First-principles data

A (10-10) film of NbN (about 10 Å thick, with Ta for the outermost Nb) was studied in DFT (PBEsol), where its mean distance to the nearest neighbour equals 2.146 Å, its height between the outermost atoms equals 8.992 Å and its distance from a replaced site to the nearest atom of the rest of the film equals 2.104 Å.
The (001) surface of MoGeSi [Cmcm] (4.6 Å film) was studied in DFT (PBE), where its density of states within about 0.2 eV of the Fermi level equals 0.771 states/eV per atom.
Se substituting for S in CaLa2S4 [I-42d] (1 in 16) was studied in DFT (r2SCAN), where its lattice constant a equals 8.709 Å, its lattice constant c equals 8.775 Å, its mean distance from the doped site to its 9 nearest neighbours equals 3.165 Å and its change in volume per atom equals 0.837 %.
the AgCuIn4(100) surface [I422] (t_film = 10.2 Å) was studied in DFT (PBEsol), where its density of states within about 0.2 eV of the Fermi level equals 0.458 states/eV per atom.
The (010) surface of orthorhombic PtSi [Pnma] (7.2 Å film) was studied in DFT (LDA), where its density of states within about 0.2 eV of the Fermi level equals 0.376 states/eV per atom.
Within DFT (LDA), a thin (11-20)-oriented layer of NiCu (~7 Å thick ({110} of the parent cubic lattice), outermost Cu replaced by Ag) is found to have a density of states within about 0.2 eV of the Fermi level of 1.098 states/eV per atom, a spin polarisation near the Fermi level of -52.64 % and a largest spin moment on one atom of 0.472 μB.
Within HSE06+D3(BJ), the (010) surface of MgSnO2 [P21/m] (7.0 Å film) is found to have an ionization energy of 5.19 eV.
A neutral Li interstitial in SnGeO4 [Cmmm] (24-atom cell, from the pure elements) was studied in DFT (r2SCAN), where its defect formation energy equals 0.00 eV.